First-principles data

When C2H7GdO8S (space group No. 2) is calculated with r2SCAN+rVV10, the NN H–O separation is 0.98 angstrom, the NN H–C separation is 1.08 angstrom, the NN C–O separation is 1.26 angstrom, the NN O–S separation is 1.47 angstrom and the NN Gd–O separation is 2.36 angstrom.

We ran DFT-r2SCAN on Sc4SiPSe2 (space group No. 10) and found that its stiffness coefficient c44 is 70.2 GPa, its stiffness coefficient c55 is 69.7 GPa, its stiffness coefficient c66 is 59.3 GPa, its stiffness coefficient c15 is -15.4 GPa, its stiffness coefficient c25 is 15.6 GPa and its stiffness coefficient c35 is 0.2 GPa.

When RbAmI6 (space group P-1) is calculated with r2SCAN+rVV10, the effective DOS Nv (T = 300 K) is 5.3e+19 per cm³, the ΔE to next VB (same spin) is 0.04 eV and the ΔE to VB top of opposite spin is 0.28 eV.

We ran DFT-r2SCAN on K3Lu(PO4)2 (potassium lutetium double phosphate) (space group No. 11) and found that its hole effective mass along the a axis is 8.5 m₀ and its hole effective mass along the b axis is 15 m₀.

When ZnSe3O9 (space group No. 9) is calculated with DFT-r2SCAN, the Zn 3d PDOS per atom integrated over occupied states is 9.9, the normalized first moment of the occupied Zn 3d projected density of states about the VBM is -3.67 eV, the Se 4p PDOS per atom integrated over occupied states is 1.7, the normalized first moment of the occupied Se 4p projected density of states about the VBM is -5.01 eV, the O 2p PDOS per atom integrated over occupied states is 4.8 and the normalized first moment of the occupied O 2p projected density of states about the VBM is -2.40 eV.

When Ca2WO5 (space group No. 14) is calculated with DFT-r2SCAN, the SOC-corrected cohesive energy is 6.19 eV/atom.

We ran DFT-HSE06 on SnNb2Te4 (space group No. 14) and found that its calculated direct band gap is 0.21 eV, its calculated SOC-corrected band gap is 0.13 eV and its calculated lowest direct bandgap including spin-orbit interaction is 0.18 eV.

When YCo2AlC (space group Cmcm) is calculated with DFT-r2SCAN, the ε1 at 633 nm is 1.2 and the optical dielectric constant (imaginary part, 633 nm) is 20.

When Yb3SbBr3 (space group No. 221) is calculated with r2SCAN+rVV10, the imaginary part of the interband dielectric function at 3 eV is 3.4 and the imaginary part of the interband dielectric function at 5 eV is 3.6.

When Sn4Sb2AsSe (space group Fmm2) is calculated with r2SCAN+rVV10, the unscreened plasma frequency is 5.29 eV, the r.m.s. Fermi speed is 9.17 ×10⁵ m/s, the resistivity–mean free path product (ρλ) is 18.2 ×10⁻¹⁶ Ω m², the lowest plasma frequency ωp is 4.47 eV, the maximum plasma energy ħω_p is 6.41 eV and the ρλ product along the best axis is 14.4 ×10⁻¹⁶ Ω m².

When Fe5Pd7 (space group C2/m) is calculated with DFT-r2SCAN, the bulk elastic modulus is 176 GPa.

We ran DFT-r2SCAN on BaMg9In3 (space group No. 12) and found that its unscreened plasma frequency is 4.55 eV, its r.m.s. Fermi speed is 7.63 ×10⁵ m/s, its resistivity–mean free path product (ρλ) is 19.6 ×10⁻¹⁶ Ω m², its lowest plasma frequency ωp is 3.65 eV, its maximum plasma energy ħω_p is 5.78 eV and its ρλ product along the best axis is 13.8 ×10⁻¹⁶ Ω m².

When La2Zn2In (space group Cmmm) is calculated with DFT-r2SCAN (remark: metallic, and in good metals electrons carry most of the heat), the bulk-to-shear modulus ratio is 2.11, the longitudinal sound velocity is 3.55 km/s, the shear sound velocity is 1.91 km/s, the vm is 2.13 km/s, the Debye characteristic temperature is 215 K and the minimum phonon thermal conductivity is 0.47 W/m-K.

We ran DFT-r2SCAN on Ti4VGa5 (space group P4/mmm) and found that its stiffness coefficient c11 is 221 GPa, its stiffness coefficient c12 is 50.6 GPa, its stiffness coefficient c13 is 86.8 GPa, its stiffness coefficient c33 is 203 GPa, its stiffness coefficient c44 is 117 GPa and its stiffness coefficient c66 is 46.2 GPa.

We ran r2SCAN+rVV10 on RbHgScTe3 (space group Cmcm) and found that its Te 5s PDOS per atom integrated over occupied states is 1.8, its normalized first moment of the occupied Te 5s projected density of states about the VBM is -11.03 eV, its Te 5p PDOS per atom integrated over occupied states is 4.8 and its normalized first moment of the occupied Te 5p projected density of states about the VBM is -2.28 eV.

We ran r2SCAN+rVV10 on LiTlInI3 (space group P21/m) and found that its Tl 6s PDOS per atom integrated over occupied states is 2.0, its normalized first moment of the occupied Tl 6s projected density of states about the VBM is -4.61 eV, its Tl 6p PDOS per atom integrated over occupied states is 0.9, its In 5s PDOS per atom integrated over occupied states is 1.9, its normalized first moment of the occupied In 5s projected density of states about the VBM is -2.76 eV and its In 5p PDOS per atom integrated over occupied states is 1.0.

We ran GW (G0W0 from r2SCAN) on Ga2(SeO4)3 (gallium selenate) (space group No. 148) and found that its calculated Eg is 6.1 eV.

We ran DFT-r2SCAN on TmAgSe2 (space group P212121) and found that its rigidity modulus is 25.4 GPa, its modulus of elasticity is 66.8 GPa, its lateral contraction ratio ν is 0.31, its ρ_calc is 7.48 g/cm³, its B is 59.6 GPa and its universal anisotropic index is 0.12. When it is measured, the density is 7.35 g/cm³ (orthorhombic, AgErSe2 type, X-ray density).

We ran r2SCAN+rVV10 on BaAu2Bi4 (space group No. 136) (remark: metallic, and in good metals electrons carry most of the heat) and found that its bulk-to-shear modulus ratio is 4.06, its longitudinal sound velocity is 2.66 km/s, its shear sound velocity is 1.15 km/s, its vm is 1.30 km/s, its Debye characteristic temperature is 125 K and its minimum phonon thermal conductivity is 0.29 W/m-K.

We ran DFT-r2SCAN on CePtSn (space group No. 62) and found that its D(EF) is 0.78 per eV per atom.

When TiMn2Co5 (space group No. 139) is calculated with DFT-r2SCAN, the lightness in the CIE L*a*b* color space is 78, the colour parameter a* is 3, the b* coordinate in CIELAB colour space is -3 and the chroma C* is 5.

We ran r2SCAN+U on ScVSbO6 (space group C2/c) and found that its hole mass 20° off [10−1] is 5.6 m₀, its hole effective mass along the b axis is 7.6 m₀ and its hole mass 12° off [101] is 13 m₀.

When BiBr2Cl (space group No. 12) is calculated with r2SCAN with spin–orbit coupling, the energy separation of the spin-split valence bands is 0.00 meV, the valence-band spin-splitting constant is 0.00 eV Å, the conduction-band spin splitting is 0.00 meV and the conduction-band spin-splitting coefficient α is 0.00 eV Å.

We ran DFT-r2SCAN on Sc4C (space group No. 164) and found that its mean interband ε″ (800–2500 nm) is 15.

When K2CeBr4Cl2 (space group No. 12) is calculated with DFT-HSE06, the calculated Eg is 2.6 eV.

We ran DFT-HSE06 on RbCdMnCl5 (space group No. 15) and found that its size of the largest magnetic moment inside any manganese atomic sphere is 4.34 μB.

We ran DFT-r2SCAN on Ti2MnRh3 (space group Cmmm) and found that its mean interband ε″ (800–2500 nm) is 31.

We ran DFT-r2SCAN on Ir-193 Moessbauer spectrometry of Hf2MoIr (space group No. 123) and found that its Ir isomer shift relative to Ir metal is 1.24 mm/s.

We ran r2SCAN+rVV10 on K4Sr2SnP4 (space group No. 9) and found that its electron effective mass for density of states calculations is 0.31 m₀, its effective density of states at the conduction band edge at room temperature is 4.2e+18 per cm³, its energy difference between the first and second conduction bands is 0.98 eV, its mh* is 1.1 m₀, its hole DOS effective mass is 1.5 m₀ and its effective DOS Nv (T = 300 K) is 4.8e+19 per cm³.

When Na3Er3ThTe8 (space group No. 166) is calculated with r2SCAN+rVV10, the mh (∥ ab) is 0.45 m₀ and the hole effective mass along c is 3.3 m₀.

We ran DFT-r2SCAN on Y2Co2Ni15 (space group R-3m) and found that its shortest Co–Co distance is 2.29 angstrom, its shortest Ni–Ni distance is 2.35 angstrom and its NN Y–Ni separation is 2.92 angstrom.

When AlBr2Cl (space group No. 38) is calculated with r2SCAN+rVV10, the mean net atomic charge of Al from Bader analysis is 2.41 e, the mean net atomic charge of Br from Bader analysis is -0.78 e and the mean net atomic charge of Cl from Bader analysis is -0.84 e.